Calculated properties

[GGA-PBEsol] Pb3CdTe4 [Cmmm], Tl on the Pb site (site 2 of 2), substitution level 1/12: cell length a = 8.958 Å, lattice parameter b = 12.69 Å, cell length c = 4.460 Å, average distance from the dopant site to its 6 nearest neighbors = 3.330 Å, per-atom volume change ΔV/V0 = -0.095 %
[HSE06 hybrid DFT] Ca2TiO4 [Fddd], neutral interstitial Ca, 28-atom cell, μi = μi(pure element): E_f = 3.5 eV